DFT results

Compound; Space group; Case; Method; Remark; Result
NiMnS2; P3m1; -; r²SCAN; -; average volume per atom 17.5 Å³/atom
Ca3Li4N6V2; C2/m; gap: HSE06, wavelength: 589, thickness: 500; r2SCAN+rVV10 with independent particles and HSE06's gap, where absorption reaches 1 per μm; by direct transitions alone, 0.20 eV above the indirect gap; absorption onset (α = 1 μm⁻¹) 1.33 eV
Bi2CdCs4; P42/mnm; -; r2SCAN+rVV10; -; average volume per atom 49.4 Å³/atom
LiS2Sc; R-3m; -; GGA-PBE; -; compression modulus 55 GPa
F6FeKPd; P4mm; -; r2SCAN+U; -; "maximum magnetic moment on an individual atom 3.93 μ_B; magnetization 0.00 T; energy gain of the FM state over the most stable alternative spin configuration -93 meV per magnetic atom"
HgMo6S8 Chevrel phase; -; -; r²SCAN; -; average volume per atom 18.7 Å³/atom
Cl6FeIr; P-31c; -; r2SCAN+U+rVV10; -; magnetic moment per atom 0.00 μB/atom
NiP2Ta; Pnma; -; GGA-PBE; -; ΔEf -0.72 eV/atom
CdPo4SnTl2; I-42m; -; r2SCAN+rVV10; -; average volume per atom 34.3 Å³/atom
triclinic rubidium niobate; -; -; r²SCAN; -; ΔEf -2.73 eV/atom
AsCdCs; Cmcm; -; HSE; -; computed VBM–CBM gap 0.99 eV
NaBa2IO6; Fm-3m; -; an optimally tuned hybrid (PBE-based, with a spin-orbit correction); -; computed Eg^dir − Eg (optimally tuned hybrid) 0.00 eV